Ni$_2$CuIn$_2$ [P-3m1], (10-10) surface plane, 7.1 Å thick layer by N12 (remark: doubtful) => density of states within about 0.2 eV of the Fermi energy 0.529 states/eV per atom